Nb2V2GeSi in P4mm / r2SCAN meta-GGA / density of states at the Fermi level 0.41 per eV per atom